DFT (PBEsol) predicts that Al1 Bi1 La2 O6 (P4/mmm) (at 3 GPa) (remark: doubtful) has a density of states N(E) averaged over approximately E<sub>F</sub> ± 0.2 eV of 0.303 states/eV per atom.
DFT (LDA) predicts that Mo2CoS4 (C2/m) has a density of states N(E) averaged over approximately E<sub>F</sub> ± 0.2 eV of 0.542 states/eV per atom.
DFT (r2SCAN) gives Nb1 W1 (Cmmm) a density of states N(E) averaged over approximately E<sub>F</sub> ± 0.2 eV of 0.651 states/eV per atom and a mean Fermi velocity ⟨v<sub>F</sub>⟩ of 7.202 10⁵ m/s.
LDA (VWN) predicts that Co2 Ni1 Ru2 (R3m) has a density of states N(E) averaged over approximately E<sub>F</sub> ± 0.2 eV of 1.324 states/eV per atom, a degree of spin polarisation around E<sub>F</sub> of -25.45 % and a largest single-site spin moment (m<sub>max</sub>) of 1.666 Bohr magnetons.